Relaxed structures from a DFT study of La on Ta's site in a stack of amorphous SiO2 between TaN(001) electrodes with 4.0 more O per nm²

They can include metastable forms and reference structures, such as a clean host or a free molecule. Learned potentials proposed many of the starting structures, and made any amorphous part.

A periodic cell (LaN65O104Si47Ta64), relaxed in r2SCAN:
281
Lattice="11.2093 0 0 0 11.2093 0 0.1542 0.5646 28.8184" pbc="T T T"
N 8.617 2.306 0.048
Ta 1.283 5.419 0
Ta 9.944 7.226 0.038
N 0.043 0.679 0.054
Ta 10.771 2.848 0.054
N 1.725 3.202 0.077
N 6.031 4.121 0.071
N 3.407 5.905 0.112
N 7.741 6.749 0.096
N 0.925 7.565 0.059
Ta 7.237 8.879 0.08
Ta 9.13 0.137 0.214
Ta 2.246 1.008 0.228
N 10.306 5.007 0.173
N 8.186 4.639 1.626
Ta 5.219 8.524 2.006
N 6.449 1.951 2.114
N 4.051 3.843 2.115
N 1.144 5.235 2.132
N 5.555 6.311 2.126
Ta 9.581 9.421 2.112
Ta 2.66 10.225 2.104
Ta 4.188 1.634 2.178
N 10.844 2.807 2.198
Ta 1.913 3.195 2.24
N 9.946 7.204 2.207
N 3.07 8.059 2.194
N 7.458 8.761 2.241
Ta 6.839 10.866 2.211
N 8.885 0.411 2.281
Ta 11.08 0.55 2.255
Ta 8.586 2.591 2.291
Ta 6.215 4.171 2.306
Ta 10.19 4.958 2.319
Ta 3.275 5.889 2.259
Ta 7.787 6.599 2.332
Ta 0.987 7.445 2.285
N 0.567 9.657 2.28
N 4.728 10.711 2.278
N 2.009 1.062 2.385
N 5.085 8.288 4.224
Ta 6.505 2.142 4.277
Ta 10.637 2.911 4.272
Ta 3.82 3.594 4.302
Ta 1.354 5.527 4.278
Ta 5.776 6.234 4.297
Ta 9.865 6.98 4.325
N 9.435 9.126 4.32
N 0.064 0.855 4.39
N 4.436 1.432 4.362
N 1.603 3.362 4.443
Ta 7.225 8.919 4.441
N 2.59 10.197 4.359
N 6.955 11.173 4.352
Ta 9.18 0.13 4.49
N 8.626 2.31 4.527
Ta 8.205 4.562 4.467
N 3.578 5.801 4.454
N 0.722 7.679 4.463
Ta 2.945 7.94 4.528
Ta 0.321 9.856 4.522
Ta 4.834 10.442 4.488
Ta 2.229 1.235 4.601
N 5.975 4.164 4.591
N 10.425 4.959 4.683
N 7.794 6.751 4.65
Ta 5.325 8.528 6.448
N 6.403 1.831 6.494
Ta 9.386 9.399 6.534
Ta 7.018 10.893 6.542
Ta 0.161 0.69 6.594
Ta 4.304 1.656 6.573
Ta 1.816 3.123 6.609
N 3.897 3.788 6.582
Ta 3.341 5.933 6.637
N 5.625 6.271 6.642
Ta 1.038 7.563 6.61
Ta 2.545 10.029 6.566
N 4.733 10.642 6.648
N 9.147 0.331 6.719
N 8.297 4.503 6.668
N 1.343 5.354 6.66
N 10.007 7.136 6.658
N 3.243 8.034 6.708
N 7.404 8.721 6.696
N 0.35 9.67 6.713
N 2.291 0.964 6.78
Ta 8.474 2.343 6.77
N 10.815 2.805 6.754
Ta 6.071 4.037 6.833
Ta 10.511 4.954 6.938
Ta 7.829 6.625 6.91
N 5.181 8.467 8.647
N 6.798 10.931 8.582
N 0.274 0.704 8.715
N 4.414 1.552 8.7
Ta 6.598 1.998 8.738
N 3.493 5.827 8.732
N 9.468 9.133 8.675
N 8.754 2.579 8.806
Ta 8.237 4.646 8.824
Ta 9.896 7.076 8.808
Ta 0.637 9.618 8.813
N 2.651 10.214 8.762
Ta 4.771 10.532 8.829
Ta 2.213 1.23 8.942
N 1.886 3.271 8.874
Ta 4.158 3.747 8.913
Ta 5.73 6.289 8.917
N 0.864 7.454 8.853
Ta 2.935 8.057 8.857
Ta 7.308 8.72 8.91
Ta 10.896 2.973 8.982
N 6.222 4.167 9.14
Ta 1.249 5.295 9.081
N 7.841 6.727 9.219
N 10.295 5.004 9.26
La 9.235 0.242 9.451
O 7.296 1.109 10.71
O 3.215 8.198 10.727
O 0.079 9.71 10.732
O 4.64 10.787 10.735
O 2.49 1.091 10.812
O 4.145 3.667 10.842
O 5.342 6.616 10.788
O 6.979 9.059 10.782
O 10.702 2.216 10.945
O 1.454 5.405 11.067
O 9.46 7.824 11.333
Si 3.7 0.483 11.707
O 9.025 3.922 11.738
Si 4.304 7.47 11.683
O 9.039 10.506 11.705
Si 10.15 9.299 11.784
Si 7.812 0.433 12.067
O 6.561 3.432 12.099
Si 4.955 3.216 12.156
O 7.55 5.903 12.248
Si 9.858 2.612 12.259
Si 6.547 9.195 12.342
O 4.578 1.652 12.4
Si 1.927 5.875 12.544
O 3.421 6.507 12.599
Si 8.527 7.133 12.569
O 5.09 8.565 12.595
Si 7.758 4.346 12.664
O 8.737 1.52 12.799
O 6.714 10.746 12.845
O 2.972 10.765 12.818
O 0.941 7.002 13.137
O 7.646 8.335 13.18
O 10.618 9.059 13.312
O 4.618 4.155 13.387
O 9.619 6.626 13.625
O 10.469 2.973 13.734
O 2.095 4.768 13.74
Si 10.909 7.565 13.948
O 8.185 4.142 14.226
Si 2.482 10.862 14.325
Si 3.541 4.618 14.468
O 1.055 0.435 14.728
Si 9.39 3.26 14.943
O 1.937 9.5 15.115
O 3.671 11.506 15.235
O 4.246 5.856 15.271
O 3.455 3.386 15.52
O 10.962 7.582 15.543
O 8.639 1.976 15.62
O 6.039 2.413 15.792
Si 0.926 10.54 15.968
O 10.205 3.97 16.159
O 10.688 9.985 16.425
Si 7.318 1.708 16.507
Si 4.682 2.967 16.493
O 6.948 11.34 16.664
Si 4.771 5.844 16.818
Si 10.281 8.407 16.757
Si 3.486 0.33 16.863
O 8.694 8.026 16.916
O 6.074 6.829 16.995
O 5.179 4.32 17.25
O 1.912 11.144 17.156
O 4.037 1.777 17.387
O 4.495 10.461 17.517
Si 10.855 3.664 17.617
O 3.401 6.132 17.66
Si 7.261 7.725 17.714
O 10.982 2.03 17.832
O 1.059 4.503 17.772
Si 6.073 10.624 17.849
O 7.537 2.29 18.031
O 11.178 8.078 18.039
O 6.646 9.155 18.065
Si 2.291 5.321 18.529
O 9.823 4.128 18.79
O 1.947 1.904 19.087
O 7.623 7.006 19.099
Si 0.452 1.346 19.153
O 6.246 11.546 19.17
O 3.118 4.236 19.413
O 1.628 6.482 19.434
Si 7.219 1.609 19.47
Si 0.312 7.409 19.459
O 0.483 10.961 19.454
O 10.275 6.462 19.759
Si 2.788 2.81 20.097
O 8.571 1.042 20.174
Si 9.78 4.992 20.151
O 4.053 1.856 20.379
O 10.98 1.97 20.49
O 6.458 2.615 20.523
O 0.487 8.566 20.548
Si 7.849 6.79 20.68
O 8.29 5.227 20.779
Si 0.475 10.137 20.871
O 7.773 10.024 21.151
O 10.765 4.428 21.285
Si 5.251 1.987 21.44
O 1.891 3.133 21.421
Si 8.826 11.233 21.413
O 6.609 7.549 21.512
O 8.939 7.73 21.523
Si 0.282 3.029 21.586
O 10.311 10.614 21.591
O 1.773 10.357 21.847
Si 7.708 8.681 22.043
O 6.003 0.759 22.198
O 4.402 2.584 22.71
O 8.504 0.741 22.843
O 11.052 2.547 23.051
Si 7.034 0.994 23.446
Si 2.347 10.195 23.372
O 7.697 9.223 23.555
O 3.64 11.202 23.562
Si 3.71 1.618 23.848
O 2.861 8.73 23.885
O 2.144 1.817 24.002
O 6.957 2.479 24.095
O 1.04 10.431 24.29
Si 0.698 2.34 24.395
O 6.557 11.253 24.642
O 8.704 7.52 24.923
O 1.125 3.772 25.007
O 5.7 4.54 25.031
O 3.938 6.581 24.999
O 5.158 8.976 25.048
Si 8.456 9.109 24.985
Si 3.743 8.193 25.142
O 9.726 10.104 25.08
O 4.542 2.071 25.167
O 10.561 5.656 25.166
O 11.097 1.269 25.325
Si 5.928 2.948 25.269
Si 11.16 10.835 25.387
Si 5.971 10.2 25.699
Si 4.816 5.568 25.92
Si 9.456 6.54 25.928
Si 0.382 4.748 26.02
O 7.412 9.501 26.249
O 3.134 8.49 26.648
O 8.469 5.503 26.69
O 6.561 2.666 26.751
O 5.134 10.982 26.803
O 3.986 4.561 26.9
O 1.312 5.727 26.908
O 5.707 6.551 26.867
O 0.433 10.393 26.852
O 10.819 3.688 26.989
O 10.145 7.565 26.968
Ta 8.274 4.884 28.481
Ta 3.228 8.638 28.553
N 5.347 8.897 28.554
Ta 6.563 2.536 28.668
N 9.526 9.844 28.696
N 2.714 10.673 28.7
N 4.489 2.051 28.765
Ta 3.978 4.221 28.797
Ta 5.834 6.883 28.754
Ta 0.485 10.24 28.776
Ta 4.939 11.005 28.764
N 7.085 11.641 28.811

A periodic cell (LaN65O104Si47Ta64), relaxed in r2SCAN:
281
Lattice="11.2093 0 0 0 11.2093 0 0.1542 0.5646 28.8184" pbc="T T T"
Ta 10.785 2.898 0.047
Ta 9.92 7.24 0.05
N 0.016 0.701 0.085
N 8.636 2.333 0.07
N 1.724 3.2 0.06
N 6.009 4.162 0.07
N 3.378 5.922 0.115
N 7.71 6.775 0.108
N 0.892 7.561 0.062
Ta 7.173 8.891 0.072
Ta 9.093 0.137 0.236
Ta 2.22 0.977 0.21
N 10.301 5.029 0.16
N 8.191 4.67 1.641
Ta 5.156 8.525 1.951
N 6.441 1.992 2.089
N 4.06 3.849 2.125
N 1.134 5.289 2.08
N 5.533 6.339 2.149
Ta 2.665 10.263 2.082
Ta 4.179 1.647 2.181
N 10.84 2.846 2.223
Ta 1.893 3.275 2.235
N 9.925 7.247 2.216
N 3.026 8.07 2.173
N 7.399 8.803 2.229
Ta 9.545 9.469 2.151
N 0.546 9.667 2.226
Ta 6.872 10.945 2.177
Ta 11.076 0.577 2.278
Ta 8.594 2.605 2.297
Ta 6.214 4.213 2.295
Ta 10.179 5.003 2.326
Ta 3.274 5.893 2.275
Ta 7.763 6.643 2.348
Ta 0.966 7.457 2.277
N 4.748 10.718 2.281
N 8.909 0.437 2.365
N 1.993 1.123 2.361
N 5.038 8.386 4.17
N 4.523 1.495 4.321
Ta 6.557 2.196 4.25
Ta 10.667 2.929 4.316
Ta 3.818 3.623 4.306
Ta 1.347 5.545 4.276
Ta 5.745 6.373 4.343
Ta 9.879 7.029 4.338
N 2.587 10.206 4.339
N 0.12 0.882 4.432
Ta 8.217 4.609 4.441
N 3.57 5.824 4.441
N 0.744 7.714 4.448
Ta 7.186 8.96 4.44
N 9.415 9.202 4.365
Ta 0.309 9.898 4.432
N 6.959 11.184 4.389
Ta 2.3 1.284 4.535
N 1.628 3.377 4.533
N 5.953 4.246 4.54
Ta 2.932 7.972 4.549
Ta 4.832 10.507 4.503
Ta 9.156 0.223 4.62
N 8.655 2.379 4.561
N 10.427 4.996 4.667
N 7.808 6.8 4.66
Ta 5.279 8.572 6.424
Ta 4.179 1.579 6.483
N 6.363 1.935 6.458
Ta 11.106 0.647 6.594
N 3.933 3.82 6.609
N 8.281 4.614 6.626
Ta 3.341 6.042 6.592
Ta 1.022 7.548 6.614
Ta 9.43 9.49 6.581
N 0.464 9.729 6.636
Ta 2.662 10.403 6.569
N 1.994 1.213 6.711
N 10.763 2.86 6.731
Ta 6.155 4.127 6.73
N 1.28 5.42 6.662
N 5.595 6.357 6.673
N 9.985 7.231 6.665
N 3.132 8.253 6.668
N 7.391 8.896 6.675
N 4.869 10.711 6.658
Ta 7.071 11.107 6.664
Ta 8.5 2.439 6.81
Ta 1.772 3.322 6.821
N 9.082 0.399 6.905
Ta 10.383 5.035 6.934
Ta 7.81 6.752 6.904
N 4.359 1.65 8.638
Ta 6.527 2.236 8.625
N 5.184 8.574 8.628
N 0.159 0.708 8.727
N 3.455 5.937 8.742
N 9.503 9.279 8.741
N 6.819 11.135 8.725
Ta 8.269 4.757 8.819
N 0.825 7.535 8.806
Ta 2.927 8.113 8.794
Ta 0.608 9.715 8.794
N 2.623 10.31 8.772
Ta 4.722 10.632 8.831
Ta 2.185 1.276 8.941
N 8.669 2.624 8.913
Ta 10.908 2.975 8.937
Ta 3.805 3.788 8.877
N 6.047 4.325 8.873
Ta 9.812 7.183 8.854
Ta 7.335 8.846 8.868
Ta 5.715 6.412 8.953
N 1.764 3.347 9.145
Ta 1.289 5.429 9.114
N 10.366 5.08 9.245
N 7.771 6.802 9.224
La 9.143 0.32 9.916
O 3.221 8.322 10.669
O 7.112 9.179 10.735
O 0.334 9.509 10.727
O 4.662 10.873 10.735
O 2.47 1.115 10.823
O 4.178 3.68 10.782
O 5.286 6.697 10.808
O 10.859 2.16 10.924
O 1.493 5.606 11.059
O 9.637 7.566 11.233
Si 3.668 0.498 11.72
O 6.703 3.172 11.666
O 9.162 3.773 11.714
Si 4.273 7.631 11.683
Si 10.492 8.938 11.789
O 9.401 10.113 11.924
Si 5.088 3.149 11.996
O 7.623 5.679 12.015
Si 9.974 2.46 12.231
O 8.867 1.234 12.342
Si 6.692 9.186 12.303
O 4.561 1.674 12.397
Si 8.586 6.907 12.43
Si 7.787 4.123 12.487
O 5.165 8.702 12.515
Si 2.056 5.784 12.572
O 3.331 6.785 12.667
O 2.973 10.744 12.818
O 7.066 10.631 12.91
O 7.673 8.085 12.999
O 5.16 4.161 13.247
O 11.088 8.537 13.212
Si 8.665 10.988 13.2
O 2.624 4.448 13.281
O 0.955 6.243 13.649
O 9.587 6.398 13.571
O 10.417 2.752 13.772
O 8.101 3.902 14.075
Si 10.937 7.157 14.071
Si 3.927 4.496 14.239
Si 2.488 10.778 14.338
O 9.286 10.716 14.559
O 1.032 0.289 14.712
Si 9.325 3.156 14.937
O 4.441 5.784 15.082
O 2.004 9.408 15.158
O 3.668 11.463 15.228
O 3.686 3.289 15.273
O 10.79 7.388 15.637
O 8.628 1.919 15.7
O 6.083 2.277 15.804
Si 0.93 10.415 15.979
O 10.081 3.973 16.138
Si 4.742 2.909 16.432
Si 7.331 1.615 16.591
O 10.83 9.762 16.636
Si 4.787 5.8 16.68
O 8.489 8.125 16.786
Si 10.118 8.291 16.802
O 6.971 11.261 16.819
Si 3.459 0.333 16.85
O 6 6.853 16.963
O 1.888 11.149 17.131
O 5.204 4.292 17.158
O 3.981 1.806 17.336
O 3.342 6.057 17.368
Si 10.789 3.675 17.59
O 1.002 4.505 17.638
O 4.452 10.487 17.561
Si 7.168 7.75 17.69
O 10.944 2.038 17.773
Si 6.014 10.606 17.968
O 7.46 2.299 18.083
O 10.612 7.704 18.212
O 6.516 9.113 18.235
Si 2.243 5.35 18.327
O 9.878 4.167 18.858
Si 0.47 1.294 19.034
O 1.939 1.924 19.002
O 7.667 6.947 18.996
O 1.659 6.617 19.128
O 3.061 4.304 19.271
O 6.136 11.584 19.261
O 0.515 10.909 19.353
Si 7.111 1.654 19.532
Si 0.248 7.288 19.514
Si 2.711 2.905 19.999
O 8.489 1.107 20.195
Si 9.769 4.843 20.338
O 10.659 6.168 20.32
O 10.99 1.829 20.396
O 3.966 1.989 20.41
O 0.492 8.553 20.456
O 6.364 2.676 20.584
Si 7.82 6.797 20.591
O 8.248 5.248 20.764
Si 0.435 10.116 20.782
O 7.674 10.071 21.117
O 1.752 3.289 21.264
O 6.582 7.545 21.43
O 8.908 7.793 21.36
Si 8.773 11.242 21.37
Si 5.131 2.081 21.509
O 10.24 10.573 21.465
Si 0.235 2.806 21.572
O 10.344 3.971 21.568
O 1.689 10.341 21.819
Si 7.667 8.695 21.954
O 5.91 0.863 22.265
O 8.48 0.731 22.816
O 4.231 2.638 22.782
O 0.199 1.997 22.955
Si 2.25 10.226 23.345
Si 7.029 1.04 23.44
O 7.674 9.194 23.485
O 3.476 11.31 23.515
O 2.796 8.783 23.889
Si 3.679 1.663 23.991
O 7.041 2.528 24.097
O 0.955 10.493 24.27
Si 0.697 2.231 24.46
O 6.586 11.265 24.626
O 2.25 1.905 24.672
O 0.755 3.82 24.724
Si 8.37 9.112 24.948
O 5.712 4.576 25.029
O 3.936 6.62 24.979
O 8.566 7.517 24.951
O 5.097 9.049 25.011
Si 3.701 8.231 25.129
O 9.663 10.073 25.07
O 4.706 2.035 25.184
O 10.469 5.744 25.177
Si 6.016 2.996 25.272
O 10.975 1.259 25.391
Si 11.074 10.828 25.39
Si 5.935 10.247 25.68
Si 0.274 4.747 25.926
Si 4.811 5.604 25.907
Si 9.36 6.583 25.957
O 7.351 9.514 26.231
O 3.094 8.498 26.637
O 8.419 5.507 26.716
O 6.637 2.737 26.761
O 1.281 5.669 26.826
O 0.377 10.372 26.849
O 5.101 11.035 26.781
O 3.98 4.596 26.891
O 5.687 6.592 26.861
O 10.829 3.68 26.973
O 10.065 7.615 26.979
Ta 8.236 4.896 28.504
N 5.31 8.936 28.487
Ta 3.217 8.664 28.551
Ta 6.593 2.567 28.67
Ta 1.422 5.951 28.722
N 2.695 10.685 28.661
Ta 4.949 11.062 28.742
N 4.476 2.094 28.772
Ta 3.958 4.258 28.794
Ta 5.808 6.921 28.752
N 9.514 9.842 28.756
Ta 0.473 10.274 28.762
N 7.074 11.663 28.761

A periodic cell (N65O104Si47Ta65), relaxed in r2SCAN:
281
Lattice="11.2093 0 0 0 11.2093 0 0.1542 0.5646 28.8184" pbc="T T T"
Ta 1.256 5.423 0.013
N 0.017 0.686 0.084
N 8.598 2.317 0.067
Ta 10.752 2.873 0.07
N 1.701 3.206 0.096
N 5.999 4.134 0.081
N 3.382 5.921 0.113
N 7.714 6.756 0.108
Ta 9.917 7.218 0.06
N 0.896 7.576 0.067
Ta 7.209 8.884 0.085
Ta 9.103 0.147 0.242
Ta 2.205 1.001 0.249
N 10.277 5.012 0.186
N 8.165 4.647 1.636
Ta 5.202 8.546 2.02
N 6.423 1.959 2.102
N 4.025 3.867 2.12
N 1.112 5.244 2.148
N 5.526 6.32 2.133
Ta 9.555 9.436 2.138
Ta 2.627 10.221 2.105
Ta 4.164 1.66 2.203
N 10.816 2.82 2.218
N 9.916 7.217 2.229
N 3.048 8.067 2.205
N 7.439 8.776 2.246
Ta 6.8 10.877 2.192
N 8.854 0.413 2.32
Ta 11.06 0.559 2.285
Ta 8.561 2.598 2.308
Ta 1.889 3.21 2.262
Ta 6.191 4.18 2.311
Ta 10.161 4.971 2.339
Ta 3.247 5.903 2.261
Ta 7.752 6.607 2.344
Ta 0.965 7.449 2.292
N 0.541 9.656 2.266
N 4.688 10.732 2.293
N 1.989 1.07 2.405
N 5.05 8.322 4.219
Ta 6.431 2.163 4.257
Ta 10.597 2.917 4.301
Ta 3.8 3.617 4.304
Ta 1.331 5.534 4.291
Ta 5.748 6.296 4.317
Ta 9.857 6.983 4.348
N 9.405 9.15 4.343
N 6.893 11.179 4.326
N 11.23 0.868 4.425
N 4.371 1.436 4.427
N 3.552 5.823 4.447
Ta 7.202 8.911 4.448
N 2.554 10.199 4.378
Ta 9.112 0.163 4.516
N 1.574 3.367 4.465
Ta 8.178 4.578 4.471
N 0.712 7.699 4.45
Ta 0.279 9.879 4.502
Ta 4.799 10.45 4.496
Ta 2.188 1.244 4.637
N 8.56 2.328 4.553
N 5.944 4.211 4.579
Ta 2.921 7.961 4.558
N 10.4 4.966 4.7
N 7.787 6.758 4.669
N 6.445 1.834 6.514
Ta 5.312 8.515 6.46
Ta 6.987 10.858 6.487
Ta 0.171 0.746 6.631
Ta 1.755 3.116 6.634
N 3.803 3.826 6.553
Ta 3.331 5.957 6.644
Ta 1.028 7.588 6.601
Ta 9.381 9.416 6.574
Ta 2.516 10.07 6.602
N 4.736 10.661 6.64
N 9.161 0.367 6.711
Ta 4.399 1.752 6.667
N 8.263 4.524 6.694
N 1.328 5.373 6.687
N 5.619 6.284 6.652
N 9.994 7.18 6.659
N 3.214 8.076 6.74
N 7.398 8.712 6.699
N 0.327 9.715 6.683
N 2.362 0.993 6.791
Ta 8.463 2.4 6.794
N 10.77 2.849 6.752
Ta 6 4.052 6.802
Ta 7.835 6.641 6.927
Ta 10.496 4.992 6.968
N 5.209 8.478 8.639
N 6.848 10.903 8.588
N 4.428 1.545 8.744
N 9.45 9.314 8.728
Ta 8.918 0.326 8.825
N 11.22 0.659 8.817
Ta 6.7 1.933 8.761
Ta 8.26 4.654 8.847
N 3.496 5.874 8.761
Ta 9.894 7.073 8.843
N 0.888 7.498 8.797
Ta 0.595 9.706 8.836
N 2.645 10.215 8.808
Ta 4.741 10.58 8.821
Ta 2.131 1.172 8.921
N 8.856 2.522 8.869
N 1.869 3.277 8.866
Ta 4.133 3.757 8.872
Ta 5.734 6.284 8.928
Ta 2.961 8.056 8.883
Ta 7.345 8.75 8.917
Ta 10.912 2.93 9.103
N 6.233 4.124 9.082
Ta 1.284 5.331 9.092
N 7.83 6.722 9.221
N 10.333 5.007 9.288
O 7.742 0.951 10.514
O 3.285 8.229 10.738
O 4.674 10.796 10.739
O 2.478 1.071 10.791
O 4.168 3.693 10.825
O 5.388 6.636 10.801
O 7.047 9.031 10.766
O 0.383 9.453 10.763
O 11.012 2.462 11.034
O 1.519 5.483 11.058
O 9.569 7.702 11.24
O 9.321 10.407 11.444
Si 3.694 0.481 11.687
O 9.076 3.849 11.742
Si 4.382 7.521 11.704
Si 10.325 9.169 11.684
Si 8.202 0.294 11.909
O 6.62 3.315 11.998
Si 4.994 3.199 12.107
O 7.602 5.822 12.182
Si 10.027 2.639 12.291
Si 6.681 9.195 12.328
O 4.563 1.656 12.385
Si 2.017 5.894 12.546
Si 8.607 7.04 12.49
Si 7.778 4.261 12.618
O 3.492 6.572 12.63
O 5.198 8.62 12.598
O 9.039 1.397 12.71
O 7.02 10.742 12.734
O 2.978 10.753 12.802
O 7.757 8.261 13.112
O 1.021 6.953 13.229
O 10.636 8.964 13.261
O 4.774 4.173 13.352
O 9.687 6.52 13.555
O 2.221 4.712 13.652
O 10.513 3.031 13.8
Si 10.929 7.499 13.948
O 8.152 4.07 14.196
Si 2.479 10.841 14.305
Si 3.651 4.589 14.412
O 1.052 0.417 14.706
Si 9.374 3.251 14.959
O 1.925 9.48 15.095
O 3.665 11.475 15.224
O 4.301 5.828 15.254
O 3.528 3.346 15.443
O 10.902 7.547 15.543
O 8.653 1.933 15.607
O 6.061 2.364 15.801
Si 0.915 10.521 15.944
O 10.123 3.987 16.202
O 10.675 9.969 16.395
Si 7.34 1.663 16.51
Si 4.701 2.932 16.476
Si 10.243 8.402 16.746
O 6.967 11.296 16.683
Si 4.777 5.81 16.814
Si 3.473 11.521 16.849
O 8.653 8.039 16.91
O 6.066 6.804 17.022
O 1.897 11.124 17.139
O 5.179 4.284 17.247
O 4.011 1.765 17.367
O 4.487 10.455 17.515
Si 10.816 3.666 17.636
O 3.387 6.093 17.622
Si 7.243 7.715 17.734
O 10.958 2.03 17.834
O 1.026 4.5 17.766
Si 6.063 10.607 17.863
O 7.557 2.261 18.027
O 11.117 8.082 18.046
O 6.608 9.132 18.109
Si 2.269 5.314 18.507
O 9.807 4.119 18.831
Si 0.434 1.342 19.15
O 1.933 1.893 19.083
O 7.639 6.994 19.111
O 6.231 11.546 19.174
O 3.084 4.235 19.409
O 1.624 6.501 19.391
Si 7.213 1.602 19.471
Si 0.298 7.411 19.453
O 0.462 10.957 19.451
O 10.284 6.45 19.794
Si 2.772 2.803 20.09
O 8.559 1.037 20.184
Si 9.775 4.987 20.189
O 4.046 1.862 20.37
O 10.966 1.968 20.487
O 6.449 2.616 20.515
O 0.486 8.566 20.542
Si 7.846 6.791 20.697
O 8.286 5.231 20.816
Si 0.458 10.136 20.869
O 7.751 10.026 21.162
O 10.757 4.415 21.322
Si 5.239 1.993 21.436
O 1.882 3.113 21.424
Si 8.81 11.23 21.424
O 6.599 7.547 21.518
O 8.928 7.739 21.537
Si 0.274 3.011 21.593
O 10.293 10.606 21.593
O 1.751 10.363 21.85
Si 7.69 8.684 22.054
O 5.992 0.771 22.203
O 4.383 2.588 22.705
O 8.491 0.739 22.854
O 11.049 2.505 23.05
Si 2.325 10.203 23.375
Si 7.02 1.002 23.453
O 7.675 9.227 23.566
O 3.618 11.212 23.554
Si 3.698 1.625 23.851
O 2.838 8.74 23.892
O 2.14 1.83 24.05
O 6.95 2.488 24.102
O 1.02 10.445 24.296
Si 0.68 2.339 24.408
O 6.537 11.262 24.649
O 8.671 7.526 24.942
O 1.078 3.789 24.996
O 5.681 4.55 25.038
O 3.918 6.591 25.008
Si 8.43 9.117 24.998
O 5.135 8.989 25.057
O 9.705 10.107 25.089
O 4.539 2.074 25.164
O 10.53 5.668 25.184
Si 3.72 8.203 25.15
O 11.075 1.276 25.343
Si 5.917 2.958 25.273
Si 11.137 10.842 25.394
Si 5.947 10.213 25.709
Si 4.793 5.575 25.928
Si 9.424 6.547 25.948
Si 0.355 4.758 26.028
O 7.387 9.514 26.261
O 8.441 5.504 26.705
O 3.106 8.502 26.652
O 6.539 2.677 26.76
O 5.107 10.992 26.812
O 3.966 4.568 26.91
O 1.288 5.732 26.919
O 5.685 6.561 26.874
O 0.407 10.401 26.863
O 10.806 3.692 27.005
O 10.112 7.573 26.987
Ta 8.233 4.887 28.495
Ta 3.191 8.65 28.559
N 5.31 8.912 28.573
Ta 6.536 2.541 28.675
N 9.509 9.849 28.727
N 2.685 10.683 28.693
N 4.451 2.065 28.789
Ta 3.947 4.24 28.812
Ta 5.809 6.899 28.759
Ta 0.465 10.247 28.782
Ta 4.909 11.028 28.775
N 7.063 11.652 28.803
